First-principles data

PET-OMat-S+D3(BJ) (machine-learned potential) run on BSb, sheet (remark: without LO-TO splitting) finished: highest Γ-point phonon frequency = 703 1/cm
PBEsol run on luzonite AlGa3As4 (remark: without LO-TO splitting) finished: highest Γ-point phonon frequency = 354 1/cm